Computed values

| formula | system | method | remark | density of atomic contacts across the interface between film-side Zr and electrode-side V [per nm²] | shortest Zr(film)–V(electrode) distance [angstrom] | average Zr–V contact length (Zr in the film, V in the electrode) [angstrom] |
|---|---|---|---|---|---|---|
| short-circuited V/PbZr0.5Ti0.5O3/V heterostructure (tetragonal P4mm film, all layers (001)-oriented) | 16 cation planes thick, ending in (Zr,Ti)O2 below and PbO above, ordered alloy, bcc V strained to fit the film, single domain, polarized away from the top interface, at the interface that the polarization points toward | r2SCAN+rVV10 | not checked against measurements; the electrode is strained by up to 5.3%; an interface reacted | 15.7 | 2.79 | 2.89 |